Computed values

According to r²SCAN, HfMo2N3 in C2/m (-1.6% uniaxial strain along [010]) has a longest distance from Hf to its first shell of neighbours of 2.272 Å and a mean transverse strain of 0.386 %.
At the TPSS level, tetragonal TiTaC₂ in P4/mmm shows a formation energy of -0.91 eV/atom.
At the DFT-LDA level, hexagonal Sn₃P₄ in P6₃/m shows a shear modulus (Hill average) of 14.42 GPa, a Young's modulus (Hill average) of 39.05 GPa, an elastic constant C11 of 61.17 GPa, an elastic constant C12 of 38.41 GPa, an elastic constant C13 of 29.17 GPa and an elastic constant C33 of 86.46 GPa.
At the GGA-PBEsol level, w-boron nitride in P6₃mc (-0.75% equibiaxial strain in (0001)) shows a lowest optical phonon at the zone centre (negative if imaginary) of 469.4 cm⁻¹.
According to PBE+D3(BJ), trigonal Bi₅SbS₆ in P3m1 has a formation energy of -0.36 eV/atom.
At the DFT-LDA level, trigonal LiBS₂ (lithium metathioborate) in P3m1 shows a bulk modulus of 68 GPa.
At the MACE-MPA-0 (machine-learned potential) level, Ru3Co3Ni in R3m shows a volume of 12.5 Å³/atom.
According to DFT-LDA, CoNi3Si8 in I4/mmm has an energy relative to the P4/mmm order of -5.003 meV/atom.
At the PBE+D3(BJ) level, As2Se3 in C2/m (+1.5% biaxial strain in the (100) plane) shows a theoretical smallest direct gap of 0.609 eV. In experiments on unstrained As2Se3 (phase not stated), the smallest direct gap is 2.0 eV (single crystal, 300 K, optical absorption).
According to GGA-PBEsol, an isolated sheet of Sc₂BiSbSe₄Te₂ (strained -1% along both in-plane axes) has a theoretical band gap of 1.24 eV.
According to MACE-MPA-0 (machine-learned potential), ZrNb2CN2 in P-3m1 has a lowest optical phonon at the zone centre (negative if imaginary) of 85.15 cm⁻¹.
According to PET-OMAD-S (machine-learned potential), SnSi3 in R3m (+1% uniaxial strain along [11-20]) (remark: without LO-TO splitting) has a highest zone-center phonon of 452 cm-1.